Computed values

At the r2SCAN shifted to the HSE06 gap level, SrPbBr2F2 (P4mm) shows a n$_{o}$(589 nm) of 2.07 and a refractive index at 589 nm for light polarized along c of 1.97.
According to HSE06, Al2 Br1 H6 Li1 O6 (P6$_{3}$/mcm) has a computed SOC-corrected band gap of 5.77 eV.
At the r2SCAN level, SnRuS (P21/c) shows an elastic tensor component C$_{11}$ of 193 GPa, an elastic tensor component C$_{12}$ of 92.6 GPa, an elastic tensor component C$_{13}$ of 66.7 GPa, an elastic tensor component C$_{22}$ of 227 GPa, an elastic tensor component C$_{23}$ of 82.1 GPa and an elastic tensor component C$_{33}$ of 211 GPa.
According to r2SCAN, Ba1 Ca1 Mg6 (Amm2) has a DOS at the Fermi level of 0.61 per eV per atom.
According to r2SCAN+rVV10, Bi4 Ca1 Sr1 Zn2 (I4mm) has an unscreened intraband plasma energy of 4.20 eV, a lowest principal unscreened plasma frequency of 0.87 eV, a lowest plasmon frequency of 12.26 eV, a solar-weighted absorptance of an optically thick sample of 47 %, a T$_{vis}$ of a 10 nm film of 26 % and an energy width ΔE of the hyperbolic window of 1.07 eV.
According to r2SCAN, Au5Ga2Al2 (P-1) has a color coordinate L* of 86, a CIE a* of 0.00, a b* of 0.00 and a CIELAB chroma of 0.00.
At the r2SCAN level, Sr2Au3Al5 (Ibam) shows a bulk modulus of 76 GPa.
According to r2SCAN+U, Cs1 I8 Np1 Tl2 (P$\bar{1}$) has a Np 5f orbital occupancy per atom of 3.9, a band center ε_5f − E$_{F}$ of occupied Np states of -2.41 eV, an I 5p orbital occupancy per atom of 5.2 and a band center ε_5p − E$_{F}$ of occupied I states of -2.19 eV.
According to r2SCAN, the 193Ir Mössbauer parameters of Ga8 Ir1 Y2 (P4/mmm) has an Ir IS vs. Ir metal of 0.02 mm/s.
According to r2SCAN, cesium graphite (P6/mmm) has a shear modulus G of 68.1 GPa, a Young's modulus of elasticity of 167 GPa, a Poisson's ratio ν of 0.23, a density of 2.96 g/cc, a bulk modulus B of 46.8 GPa and a universal anisotropy index (5G_V/G$_{R}$ + K$_{V}$/K$_{R}$ − 6) of 71.
According to r2SCAN+SOC, As1 Bi1 N1 (Cm) has a spin splitting ΔE$_{VB}$ of 79 meV and a conduction band spin-splitting energy of 110 meV.
At the r2SCAN level, Pt3 Sc1 Si4 Y2 (P$\bar{4}$m2) shows an elastic tensor component C$_{11}$ of 199 GPa, an elastic tensor component C$_{12}$ of 96.2 GPa, an elastic tensor component C$_{13}$ of 118 GPa, an elastic tensor component C$_{33}$ of 206 GPa, an elastic tensor component C$_{44}$ of 60.5 GPa and an elastic tensor component C$_{66}$ of 51.9 GPa.
According to r2SCAN, Ge3 Os2 (Pbcn) has a closest Os–Ge contact distance of 2.42 Å.
According to r2SCAN, Au1 Cu14 Ga1 (Amm2) has an average Bader charge of Cu of 0.02 e, an average Bader charge of Au of -0.68 e and an average Bader charge of Ga of 0.39 e.
According to r2SCAN, Bi1 La1 Rh1 (P$\bar{6}$2m) has a small-sphere absorption in water over the 400–700 nm range of 9.8 μm²/μm³ and a small-sphere absorption in water over the 700–1350 nm range of 4.0 μm²/μm³.
According to r2SCAN+rVV10, TlAg2LaCl6 (R3) has a La 4f orbital occupancy per atom of 0.2, an occupied La 4f band centre relative to the VBM of -2.40 eV, a Cl 3p orbital occupancy per atom of 5.5 and an occupied Cl 3p band centre relative to the VBM of -2.96 eV.
At the r2SCAN level, TaV5S2 (Immm) shows an unscreened intraband plasma energy of 3.08 eV, a lowest principal unscreened plasma frequency of 1.68 eV, a lowest plasmon frequency of 22.05 eV, a solar-weighted absorptance of an optically thick sample of 41 %, a T$_{vis}$ of a 10 nm film of 17 % and an energy width ΔE of the hyperbolic window of 0.00 eV.
At the r2SCAN level, Cu1 Rh5 (Cm) shows a principal component of the electric field gradient at the copper site of -0.60 ×10²¹ V/m², an EFG asymmetry parameter η at the Cu site of 0.39, an absolute value of the nuclear quadrupole coupling constant of copper of 3.19 MHz and a frequency of the uppermost Cu NQR line of 1.64 MHz.
According to r2SCAN, Cu1 Y3 Zn2 (Cmmm) has an average interband ε₂ between 800 and 2500 nm of 22.
At the r2SCAN+rVV10 level, C$_{12}$H$_{16}$CaK$_{2}$N$_{12}$O$_{16}$ (C2/m) shows a principal component of the electric field gradient at the potassium site of 0.51 ×10²¹ V/m², an EFG asymmetry parameter η at the K site of 0.62, an absolute value of the nuclear quadrupole coupling constant of potassium of 0.740 MHz, a frequency of the uppermost K NQR line of 0.393 MHz, a principal component of the electric field gradient at the calcium site of 1.82 ×10²¹ V/m² and an EFG asymmetry parameter η at the Ca site of 0.11.
According to r2SCAN, Ga9 Pt2 Sc3 (Immm) has a small-sphere absorption in water over the 400–700 nm range of 11 μm²/μm³ and a small-sphere absorption in water over the 700–1350 nm range of 4.1 μm²/μm³.
At the r2SCAN shifted to the HSE06 gap+SOC level, At4 Cu1 In1 (I$\bar{4}$) shows a RI (long-wavelength limit) of 2.65, an ε$_{∞}$ of 7.05, an optical constant n at 589 nm of 3.05, a static electronic birefringence of 0.056, an optical birefringence at 589 nm of 0.148 and a direct optical absorption onset E$_{onset}$ at 1 μm⁻¹ of 1.04 eV.
According to r2SCAN, Mn1 V3 Zr2 (R$\bar{3}$m) has an interband contribution to ε$_{2}$ at 3 eV of 17 and an interband contribution to ε$_{2}$ at 5 eV of 10.
According to HSE06, Au1 Cu2 P1 S4 (I$\bar{4}$2m) has a computed energy band gap of 1.88 eV.
According to r2SCAN, CsCl-type europium monosulfide has a Eu 5d orbital occupancy per atom of 1.3, a Eu 4f orbital occupancy per atom of 6.9, a band center ε_4f − E$_{F}$ of occupied Eu states of -0.38 eV, a S 3p orbital occupancy per atom of 4.7 and a band center ε_3p − E$_{F}$ of occupied S states of -3.66 eV.
According to r2SCAN, F8 Hf1 Li2 Pb1 (I$\bar{4}$) has a m$_{e}$* (DOS) of 7.4 m0, an effective density of states at the conduction band edge at 300 K of 5.1e+20 per cm³, an energy separation to the next conduction band of 0.01 eV, a hole effective mass m$_{h}$* of 8.0 m0, a density of states effective mass of holes of 10 m0 and an effective density of states in the valence band at 300 K of 7.9e+20 per cm³.
At the r2SCAN level, Ga1 Hf1 Ta1 (Ima2) shows a plasma frequency of 3.08 eV, a root-mean-square Fermi velocity of 4.46 ×10⁵ m/s, a ρλ of 24.5 ×10⁻¹⁶ Ω m², a smallest intraband plasma frequency of 2.62 eV, an ω$_{p}$,max of 3.82 eV and a product of resistivity and electron mean free path along the most favourable axis of 16.0 ×10⁻¹⁶ Ω m².
At the r2SCAN+rVV10 level, Co1 Pt2 Te6 (C2/m) shows a color coordinate L* of 74, a CIE a* of -1, a b* of 1 and a CIELAB chroma of 1.
At the r2SCAN level, Pd2 Pt1 Zn1 (P4/mmm) shows an unscreened intraband plasma energy of 6.26 eV, a lowest principal unscreened plasma frequency of 5.14 eV, a plasmonic figure of merit −ε′/ε″ at 633 nm of 0.53, a solar-weighted absorptance of an optically thick sample of 32 %, a T$_{vis}$ of a 10 nm film of 27 % and an energy width ΔE of the hyperbolic window of 0.00 eV.
According to r2SCAN, CrVO4-type indium(III) phosphate has an elastic tensor component C$_{11}$ of 264 GPa, an elastic tensor component C$_{12}$ of 68.5 GPa, an elastic tensor component C$_{13}$ of 87.5 GPa, an elastic tensor component C$_{22}$ of 129 GPa, an elastic tensor component C$_{23}$ of 48.8 GPa and an elastic tensor component C$_{33}$ of 165 GPa.
At the r2SCAN level, Ni1 Pt2 Ta1 (I4/mmm) (remark: metallic, and in good metals electrons carry most of the heat) shows an electronic contribution to the thermal conductivity at 300 K (Wiedemann–Franz law) of 73 W/mK, a ratio of bulk to shear moduli (K/G) of 2.30, a longitudinal wave speed c$_{L}$ of 4.91 km s⁻¹, a shear sound velocity of 2.58 km s⁻¹, an average sound velocity of 2.88 km s⁻¹, a Debye temperature θ$_{D}$ of 352 K and a minimum lattice thermal conductivity of 0.94 W/mK.
At the r2SCAN level, Sr4Pt3Au (Pmm2) shows an average Bader volume per Sr atom of 19.7 Å³, an average Bader volume per Pt atom of 34.5 Å³ and an average Bader volume per Au atom of 34.0 Å³.